DFT results

formula; symmetry; theory; remark; result
In4GaP5; I-4; DFT (LDA); -; "C13 58.08 GPa; C33 108.0 GPa; C44 49.52 GPa; Poisson's ratio (Voigt–Reuss–Hill average) 0.284; Vickers hardness predicted by an empirical model 5.684 GPa; longitudinal acoustic velocity (polycrystalline average) 5.111 km s⁻¹"
tetragonal MnVSrP2; I-4m2; rVV10; doubtful; "C13 49.43 GPa; C33 95.44 GPa; C44 33.54 GPa; maximum local spin moment 2.360 Bohr magnetons; magnetocrystalline anisotropy K per atom (K > 0 for an easy axis) 0.050 meV/atom; magnetocrystalline anisotropy energy per unit volume (positive values favor an easy axis) 0.431 MJ/m³"
tetragonal Rh7Fe; I4/mmm; DFT-PBEsol; -; "C13 193.2 GPa; C33 422.0 GPa; C44 194.3 GPa; maximum local spin moment 2.803 Bohr magnetons; Poisson's ratio (Voigt–Reuss–Hill average) 0.259; longitudinal acoustic velocity (polycrystalline average) 6.288 km s⁻¹"
Ca4AsS2Cl; I4/mmm; WC; -; "C13 18.61 GPa; C33 102.1 GPa; C44 26.83 GPa; Poisson's ratio (Voigt–Reuss–Hill average) 0.224; longitudinal acoustic velocity (polycrystalline average) 5.778 km s⁻¹; polycrystalline shear wave velocity 3.448 km s⁻¹"
tetragonal ZnLi2SiTe4; I-4; DFT-PBEsol; -; "C13 27.09 GPa; C33 39.36 GPa; C44 18.11 GPa; Poisson's ratio (Voigt–Reuss–Hill average) 0.329; longitudinal acoustic velocity (polycrystalline average) 3.220 km s⁻¹; polycrystalline shear wave velocity 1.627 km s⁻¹"
rhombohedral BiInKCs; R3m; DFT-PBEsol; -; "C13 7.81 GPa; C33 11.93 GPa; C44 10.21 GPa; Poisson's ratio (Voigt–Reuss–Hill average) 0.294; longitudinal acoustic velocity (polycrystalline average) 1.861 km s⁻¹; polycrystalline shear wave velocity 1.006 km s⁻¹"
MgTiGa2; P4/mmm; DFT-r2SCAN; -; "C13 58.47 GPa; C33 181.9 GPa; C44 68.20 GPa; Poisson's ratio (Voigt–Reuss–Hill average) 0.208; longitudinal acoustic velocity (polycrystalline average) 5.820 km s⁻¹; polycrystalline shear wave velocity 3.532 km s⁻¹"
LuGa2; P6/mmm; DFT-HSE06; -; "C13 63.54 GPa; C33 98.70 GPa; C44 81.39 GPa; Poisson's ratio (Voigt–Reuss–Hill average) 0.221; longitudinal acoustic velocity (polycrystalline average) 4.166 km s⁻¹; polycrystalline shear wave velocity 2.492 km s⁻¹"